Computed values

Q: What does DFT (r2SCAN) give for La4Sn5Si2 in P2/m?
A: The mean Bader basin volume (La) is 24.5 Å³, the mean Bader basin volume (Sn) is 32.3 Å³ and the mean Bader basin volume (Si) is 24.8 Å³.

Task: estimate the r2SCAN+rVV10 result for orthorhombic SiH4Te in Amm2, No. 38.
Answer: mean Bader basin volume (Si) 10.8 Å³, mean Bader basin volume (H) 11.4 Å³ and mean Bader basin volume (Te) 48.1 Å³

Task: estimate the DFT (r2SCAN) result for tetragonal Pd5AuBi in P4/mmm, No. 123.
Answer: mean Bader basin volume (Pd) 16.9 Å³, mean Bader basin volume (Au) 17.6 Å³ and mean Bader basin volume (Bi) 21.3 Å³

Q: What does DFT (r2SCAN) give for orthorhombic BaPr2Ti3O10 in Cmcm, No. 63?
A: The mean Bader basin volume (Ba) is 25.0 Å³, the mean Bader basin volume (Pr) is 16.2 Å³, the mean Bader basin volume (Ti) is 6.9 Å³ and the mean Bader basin volume (O) is 13.3 Å³.

Q: What does DFT (r2SCAN) give for ZrNbGeC in P-3m1?
A: The mean Bader basin volume (Zr) is 13.3 Å³, the mean Bader basin volume (Nb) is 13.3 Å³, the mean Bader basin volume (Ge) is 22.1 Å³ and the mean Bader basin volume (C) is 13.1 Å³.

Task: estimate the DFT (r2SCAN) result for monoclinic La2W2C3 in P21/c, No. 14.
Answer: mean Bader basin volume (La) 21.1 Å³, mean Bader basin volume (W) 15.9 Å³ and mean Bader basin volume (C) 13.6 Å³

Q: What does DFT (r2SCAN) give for Ti6GaC4 in Cmcm?
A: The mean Bader basin volume (Ti) is 9.3 Å³, the mean Bader basin volume (Ga) is 22.4 Å³ and the mean Bader basin volume (C) is 13.3 Å³.

Q: What does DFT (r2SCAN) give for monoclinic SrBiF7 in P21/m, No. 11?
A: The mean Bader basin volume (Sr) is 16.4 Å³, the mean Bader basin volume (Bi) is 11.3 Å³ and the mean Bader basin volume (F) is 13.7 Å³.